Calculated properties

Within DFT-PBEsol, the (11-20) face of HfZr₂ [P6/mmm] (9.9 Å slab) is found to have a density of states within about 0.2 eV of the Fermi energy of 1.328 states/eV per atom.